Crystal	Symmetry	System	Functional	Result
(101)-oriented Nd$_2$SbO$_2$ surface	No. 139	3.8 Å thick film	DFT-PBE	average nearest-neighbor distance 2.421 Å; film thickness measured between the outermost atomic centers 2.039 Å; shortest interatomic contact 2.221 Å
(11$\bar{2}$0)-oriented InBSb$_2$ surface	No. 156	8.1 Å thick film	DFT-PBEsol	average nearest-neighbor distance 2.398 Å; film thickness measured between the outermost atomic centers 7.400 Å; shortest interatomic contact 2.229 Å
(11$\bar{2}$0)-oriented Mg$_2$AsI surface	No. 160	6.7 Å thick film	DFT-PBE	average nearest-neighbor distance 2.601 Å; film thickness measured between the outermost atomic centers 4.952 Å; shortest interatomic contact 2.478 Å
(010)-oriented GaAlAsP surface	No. 8	17.7 Å thick film	DFT-r2SCAN	average nearest-neighbor distance 2.375 Å; film thickness measured between the outermost atomic centers 16.34 Å; shortest interatomic contact 2.315 Å
antifluorite Mg2Ge	Fm-3m	(311) surface, 9.6 Å film	DFT-r2SCAN	average nearest-neighbor distance 2.632 Å; film thickness measured between the outermost atomic centers 8.269 Å; shortest interatomic contact 2.525 Å
(010)-oriented FeCoB$_2$ surface	No. 38	4.3 Å thick film	DFT-PBE	average nearest-neighbor distance 1.930 Å; film thickness measured between the outermost atomic centers 2.809 Å; shortest interatomic contact 1.770 Å
Al2AsBi	R3m	(11-20) surface, 4.2 Å film	DFT (LDA)	average nearest-neighbor distance 2.471 Å; film thickness measured between the outermost atomic centers 3.087 Å; shortest interatomic contact 2.390 Å
MoSTe	No. 156	isolated sheet, layer count 3	PBE+D3(BJ)	average nearest-neighbor distance 2.514 Å; distance between the outermost atomic planes 16.06 Å; mean interlayer distance 6.263 Å
BiSbIBr5	-	sheet	DFT-PBE	average nearest-neighbor distance 2.879 Å; distance between the outermost atomic planes 3.555 Å; lattice parameter along the a axis 7.304 Å; unit cell dimension b 7.408 Å; avg. distance from I to its 2 NNs 3.069 Å; avg. distance from Br to its 2 NNs 2.883 Å
cerium monotelluride (CeTe)	-	(110) surface slab, around 8 angstroms thick, outermost cerium swapped out for lanthanum	DFT (LDA)	average nearest-neighbor distance 3.225 Å; distance between the outermost atomic planes 5.507 Å; substituent–host nearest-neighbor distance in the film 3.194 Å
(110)-oriented LaOBiTe$_2$ surface	No. 129	6.4 Å thick film	DFT-r2SCAN	average nearest-neighbor distance 2.684 Å; film thickness measured between the outermost atomic centers 4.562 Å; shortest interatomic contact 2.228 Å
CdHgBeTe3	P3m1	(11-20) surface, 8.9 Å film	DFT-PBE	average nearest-neighbor distance 2.622 Å; film thickness measured between the outermost atomic centers 7.594 Å; shortest interatomic contact 2.400 Å
(010)-oriented Ru$_2$PSb surface	No. 31	12.9 Å thick film	DFT-PBE	average nearest-neighbor distance 2.422 Å; film thickness measured between the outermost atomic centers 12.23 Å; shortest interatomic contact 2.306 Å
(001)-oriented cubic zirconium carbide surface	-	7.0 Å thick film	DFT-PBEsol	average nearest-neighbor distance 2.279 Å; film thickness measured between the outermost atomic centers 4.621 Å; shortest interatomic contact 2.247 Å
(110)-oriented tetragonal NiZn surface	-	7.5 Å thick film	DFT-PBEsol	average nearest-neighbor distance 2.447 Å; film thickness measured between the outermost atomic centers 5.826 Å; shortest interatomic contact 2.408 Å
Janus SnSSe	P3m1	sheet, 2 layers	PBE+D3(BJ)	average nearest-neighbor distance 2.642 Å; distance between the outermost atomic planes 9.001 Å; mean interlayer distance 5.922 Å